r2SCAN+rVV10//rev-vdW-DF2 predicts that the reaction Ru(C6H6)(chd)* → Ru(cyclo[CCHCHCHCHCH])(chd)* + H* on Ru(0001) precovered with 5.0 O per nm² (1.59 nm² cell, chd: 1,3-cyclohexadiene) (remark: the same calculation in rev-vdW-DF2 missed its lab check on clean surfaces' barriers; any barrier to entering the layer is left out) has an apparent activation energy relative to the gas-phase reactant of -1.37 eV.

RPBE//rev-vdW-DF2 gives CH3CH2OH* → CH3CHOH* + H* on Mo(110) already carrying 1.8 × 10¹⁴ CH2CHCHCH2/cm² (1.12 nm² surface supercell) (remark: any barrier to entering the layer is left out) an apparent activation energy relative to the gas-phase reactant of 0.86 eV.